HfTiAg10 (space group I4/mmm), -1% uniaxial strain along [001]
functional: AM05
density of states within about 0.4 eV of the Fermi level: 0.573 states/eV per atom

CoPt₇ (space group Fm3̄m, #225)
functional: PBEsol+DMFT
calculated band gap: 0.00 eV

VSn₂PtS₈ (space group P2/m, #10), under uniaxial strain of -3.6% in the [100] direction
functional: vdW-DF-cx
density of states within about 0.4 eV of the Fermi level: 0.310 states/eV per atom
spin polarisation near the Fermi level: 58.34 %
largest spin moment on one atom: 1.167 μB

MoIr (space group Pnma), -3% uniaxial strain along [001], other dimensions held
functional: r2SCAN meta-GGA
mean distance to the nearest neighbour: 2.687 Å
shortest distance from Ir to its first shell of neighbours: 2.676 Å
longest distance from Ir to its first shell of neighbours: 2.787 Å

TaWS₅ (space group C2/c, #15)
functional: r2SCAN meta-GGA
density of states within about 0.4 eV of the Fermi level: 0.496 states/eV per atom

IrCuS₄ (space group Cmmm, #65)
functional: vdW-DF
energy of formation: -0.16 eV per atom

YNi₂B₂ (space group Fddd, #70)
functional: HISS+SOC
density of states within about 0.2 eV of the Fermi level: 0.345 states/eV per atom

Ag7AuAl2Sb (space group Cm)
functional: MACE-MPA-0 (machine-learned potential)
shear modulus (Hill average): 18.87 GPa
Young's modulus (Hill average): 52.31 GPa
Poisson's ratio (Hill average): 0.386
longitudinal speed of sound in a polycrystal: 3.297 km/s
transverse speed of sound in a polycrystal: 1.419 km/s
elastic Debye temperature: 181.6 K

C₃H₂₀N₄Se₁₀ (space group Fmm2, #42), at the lattice parameters of C₃H₂₀N₄S₁₀
functional: DFT-LDA
mean electron mass: 0.92 electron masses

TaPd (space group P4/nmm), +3% biaxial strain in the (001) plane, other dimensions held
functional: PET-MAD-S 1.6 (machine-learned potential)
energy relative to the unstrained cell: 38.23 meV/atom
mean in-plane stress, positive in tension: 11.57 GPa

HfFe5B2 (space group Immm)
functional: PET-OMat-S (machine-learned potential)
shear modulus (Hill average): 89.28 GPa
Young's modulus (Hill average): 230.7 GPa
Poisson's ratio (Hill average): 0.292
longitudinal speed of sound in a polycrystal: 5.771 km/s
transverse speed of sound in a polycrystal: 3.128 km/s
elastic Debye temperature: 468.6 K

Rh₅Al₃ (space group Cmmm, #65), under biaxial strain of +2% in the (010) plane
functional: BLYP
calculated band gap: 0.00 eV

monoclinic benzene (C6H6) (space group P21/c), at 1 GPa
functional: DD-r2SCANH
calculated smallest direct gap: 6.881 eV

ZrTa₂C (space group Cmmm, #65)
functional: HSE06 hybrid DFT
calculated band gap: 0.00 eV

Co2FePtNi4Pd4 (space group P1)
functional: DFT (PBEsol)
calculated band gap: 0.00 eV

HfTaGe (space group I4/mmm)
functional: MACE-MPA-0 (machine-learned potential)
lowest optical phonon at the zone centre (negative if imaginary): 78.52 cm⁻¹

KGdSSe (space group R3m, #160)
functional: DFT-LDA
net moment: 1.75 μB per atom

PbSnZnTe₃ (space group Imm2, #44)
functional: HSE06 hybrid DFT
density of states within about 0.2 eV of the Fermi level: 0.068 states/eV per atom

Zr₄NiGaN₂ (space group P6̄m2, #187), under biaxial strain of +1.5% in the (0001) plane
functional: DFT (PBEsol)
density of states within about 0.2 eV of the Fermi level: 0.688 states/eV per atom
energy relative to the unstrained cell: 5.357 meV/atom
mean in-plane stress, positive in tension: 3.616 GPa

CsAlSe₂ (space group C2/c, #15)
functional: DFT (PBEsol)
energy of formation: -1.17 eV per atom

Sn₇STe₆ (space group C2/m, #12), at the lattice parameters of Pb₇STe₆
functional: N12-SX
calculated smallest direct gap: 0.537 eV

Bi₂PS (space group R3̄m, #166), at the lattice parameters of Bi₂AsS
functional: N12
remark: doubtful
density of states within about 0.2 eV of the Fermi level: 0.400 states/eV per atom

LaZnAl₂Ge (space group I4mm, #107)
functional: PET-OMAD-S (machine-learned potential)
shear modulus (Hill average): 24.68 GPa
Young's modulus (Hill average): 66.44 GPa
elastic constant C11: 98.55 GPa
elastic constant C12: 70.24 GPa
elastic constant C13: 50.10 GPa
elastic constant C33: 110.3 GPa

ZrMnPt₂ (space group Pmmm, #47)
functional: DFT (PBEsol)
remark: not the ground state
volume: 15.4 Å³ per atom

ordered CuI₀.₇₅Cl₀.₂₅ (space group P4̄3m, #215), under biaxial strain of -1.5% in the (001) plane
functional: GFN1-xTB (tight binding)
hole mass (harmonic mean over directions): 1.122 m_e
energy relative to the unstrained cell: 1.889 meV/atom
mean in-plane stress, positive in tension: -0.740 GPa

ordered MnCo₂Si₀.₅Ge₀.₅ (space group P4/mmm, #123), under biaxial strain of -2% in the (001) plane
functional: PBEsol+DMFT
largest lasting moment of a d shell in the paramagnet: 3.349 μB
largest instantaneous moment of a d shell: 3.537 μB

La2CdZnP2O2 (space group P-4m2)
functional: BEEF-vdW
energy of formation: -1.86 eV per atom

Fe₅Ni₆Ge (space group C2/m, #12)
functional: r2SCAN+rVV10
density of states within about 0.4 eV of the Fermi level: 0.598 states/eV per atom
spin polarisation near the Fermi level: -49.61 %
largest spin moment on one atom: 3.025 μB

Gd2CuO4 (space group I4/mmm), -0.8% uniaxial strain along [100]
functional: PBEsol+DMFT
remark: 4f levels left out
calculated band gap: 0.00 eV
experiment: unstrained Gd2CuO4 (I4/mmm): optical gap 1.36 eV

Zr₄Ir₂Co (space group R3̄m, #166), under biaxial strain of +2% in the (0001) plane
functional: DFT (PBEsol)
density of states within about 0.2 eV of the Fermi level: 0.722 states/eV per atom
spin polarisation near the Fermi level: 19.51 %
largest spin moment on one atom: 0.940 μB
energy relative to the unstrained cell: 7.808 meV/atom
mean in-plane stress, positive in tension: 3.462 GPa

K₃BiAs₆Se₁₂ (space group P3̄, #147)
functional: r2SCAN meta-GGA
calculated smallest direct gap: 1.769 eV

Cr3C2 (space group Cmcm)
functional: r2SCAN meta-GGA
remark: doubtful: it includes the strain energy of another functional's geometry
energy of formation: 0.06 eV per atom
experiment: Cr3C2 (orthorhombic, Pnma): formation enthalpy -87.8 kJ/mol (298 K)